HSE06 run on wurtzite AlN (space group P6₃mc, hexagonal), Cl substituting for N, minimum-energy configuration at every charge state (remark: not checked against measurements) finished: ε(+2/+1) − E_VBM at ΔV/V = -1.5% (hydrostatic) = 4.727 eV, ε(+2/+1) − E_VBM at ΔV/V = +1.5% (hydrostatic) = 4.642 eV, Fermi level above EV at which the stable charge state changes between +2 and +1, with -2% biaxial strain in the (001) plane = 4.837 eV, Fermi level above EV at which the stable charge state changes between +2 and +1, with +2% biaxial strain in the (001) plane = 4.490 eV, thermodynamic transition level (+2/+1) relative to the valence band maximum, uniaxial stress along [100] giving -1% strain, energetically preferred orientation = 4.705 eV, thermodynamic transition level (+2/+1) relative to the valence band maximum, uniaxial stress along [100] giving +1% strain, energetically preferred orientation = 4.644 eV
HSE06 run on monoclinic HfZrO₄ (space group Pc, monoclinic), H–vacancy complex (Hᵢ–V_O), ordered alloy, lowest-energy configuration for each charge state (remark: the supercell may bias an open shell's anisotropy; its two charges lie on unlike sites or axes; not checked against measurements) finished: ε(-1/-2) − E_VBM at ΔV/V = -1.5% (hydrostatic) = 5.230 eV, ε(-1/-2) − E_VBM at ΔV/V = +1.5% (hydrostatic) = 5.169 eV, Fermi level above EV at which the stable charge state changes between -1 and -2, with -2% biaxial strain in the (001) plane = 4.960 eV, thermodynamic transition level ε(-1/-2) relative to the valence band maximum, uniaxial stress along [100] giving -1% strain = 5.154 eV, thermodynamic transition level ε(-1/-2) relative to the valence band maximum, uniaxial stress along [100] giving +1% strain = 5.246 eV